Simulation summary

formula; symmetry; theory; volume [Å³ per atom]
LaN3Sc2; #44; DFT (r2SCAN); 14.2
InMg2Pd2Sb3; #186; r²SCAN+rVV10; 22.7
Ba2MoO6Tc; #123; DFT (r2SCAN); 13.2
AsCu3P; #137; r²SCAN+rVV10; 15.7